Computed values

HfNiP (P-6m2) by HSE06 => near-Fermi-level density of states (DOS, window half-width ≈ 0.2 eV) 0.428 states/eV per atom, Fermi-surface average of v_F 5.274 10⁵ m/s
W2SnS3Se3 (Cm), +0.8% biaxial strain in the (001) plane by r²SCAN+D3(BJ) => a 18.11 Å, lattice parameter b 3.376 Å, c 6.600 Å, mass per unit volume 7.124 g cm⁻³, mean distance to the closest neighbouring atom 2.494 Å, distance from sulfur to the closest atom in its first coordination shell 2.449 Å
B3N2P (I-4m2), +4.5% uniaxial strain along [100] by AM05 => average volume per atom 7.8 Å³/atom
β1-trinickel silicide, +2% uniaxial strain along [110] by GFN1-xTB (tight binding) => average volume per atom 12.7 Å³/atom
TiW2NbC2 (Pm), on the lattice of TiTa2NbC2 by TM => near-Fermi-level density of states (DOS, window half-width ≈ 0.2 eV) 0.382 states/eV per atom
Ge2Sn3Si2C (Amm2) by r²SCAN+SOC => near-Fermi-level density of states (DOS, window half-width ≈ 0.4 eV) 0.234 states/eV per atom
V3IrPt2 (C2/m) by PET-OMat-S (machine-learned potential) => average volume per atom 14.1 Å³/atom
CdZn5Se3Te3 (P3m1) by Stillinger-Weber (force field) => elastic tensor component C44 24.12 GPa, Poisson's ratio (Hill) 0.318, speed of sound (longitudinal, polycrystalline) 4.335 km s⁻¹, aggregate shear-wave velocity V_S 2.240 km s⁻¹, θ_D from elastic constants 251.1 K
ScMo5 (P4/mmm) by HISS+SOC => calculated band gap 0.00 eV
Ag2H6As2IBr (Pm) by HSE03 => calculated band gap 2.85 eV
VNb3C2N2 (P3m1) by r2SCAN => enthalpy of formation -0.77 eV per atom
HfSi2GeO8 (Cmmm) by PBEsol => harmonic mean of the directional hole effective masses 1.585 m0, VRH shear modulus G 143.4 GPa, VRH-averaged elastic modulus E 361.8 GPa, Poisson's ratio (Hill) 0.262, speed of sound (longitudinal, polycrystalline) 8.324 km s⁻¹
K2TlVSe4 (I-42m), at 0.5 GPa by r2SCAN => average volume per atom 29.9 Å³/atom
Sn3Si4C3 (R3m), +1% biaxial strain in the (0001) plane by AM05 => calculated band gap 0.00 eV
Ca2PdSn3 (Cm) by PBEsol => electron-phonon resistivity at 300 K 65.7 μΩ·cm
ordered In0.5Ga0.5P0.5Sb0.5 (R3m) by PBEsol => average volume per atom 27.1 Å³/atom